Computed values

Compound	Symmetry	Case	Method	Remark	ΔE_f [eV per atom]
LiNaNbSe₆Ta	Amm2, No. 38	2 + 2 superlattice	AM05	doubtful: it includes the strain energy of another functional's geometry	-0.63
CuInPdZr	P4₂/mmc, No. 131	-	MACE-MPA-0 (machine-learned potential)	-	-0.47